DFT results

Task: estimate the r²SCAN+rVV10 shifted to the HSE06 gap result for KPtPaSe3 (space group Cmcm).
Answer: index of refraction for a-polarized light (589 nm) 3.35, refractive index for 589 nm light polarised parallel to the b-axis 2.99 and c-axis refractive index at 589 nm 5.13